DFT results

[mBJ] K4Ba8SbAs3O4 (Pm): computed band gap in mBJ = 1.23 eV